Computed values

[r²SCAN+rVV10] amorphous Al2O3 with 7.2 F per nm², reaction Al(OCH3)* + F* + Si(CH3)3(OCH3)(g) → Al(OCH3)2* + SiF(CH3)3(g) at a top Al atom (originally bonded to 2 O and 2 F), 1.11 nm² cell (remark: not checked against measurements; one patch of a glass that a learned potential made; the surface is metastable, as it has a lower form): reaction energy of the ligand's uptake = 0.03 eV
[RPBE//r²SCAN+rVV10] amorphous-state AlF3, reaction AlH* + F* + SiH4(g) → AlH2* + SiH3F(g) at a top Al atom (originally bonded to 5 F), 1.39 nm^2 surface supercell (remark: not checked against measurements; a state may be metastable; one site of one small amorphous model): reaction energy of the ligand's uptake = 0.82 eV